First-principles data

According to one-shot HSE06 on r2SCAN+rVV10 orbitals and geometries, an isolated slab with 5 metal-atom layers built from bulk P21/c Hf0.5Zr0.5O2 in the (111) orientation (Hf and Zr on alternating planes, each surface covered with 1 HCl per 49 Å² cell) (remark: not checked against measurements; sensitive to the arrangement of H) has an ionization energy shift with respect to the bare film (referenced to the bulk band edge, average of both faces) of 0.82 eV.